Simulation summary

Q: What does HSE06+D3 give for AgGaP2S6 in P-31c?
A: The ΔEf is -0.40 eV/atom.